Calculated properties

Compound  Space group  Functional  Remark  Alloy formation enthalpy from the Pm-3m parent compounds TiRh3 and TiZn3 [meV per atom]
orthorhombic Rh3Zn3Ti2  Fmmm, no. 69  DFT-PBEsol  doubtful: the cell and its end members may not have kept one structure  -94.17